(0001)-oriented Ag2SrS2 surface (space group P-3m1, #164), 6.9 Å slab
functional: PET-MAD-S 1.6 (machine-learned potential)
surface energy per unit area: 0.38 J m⁻²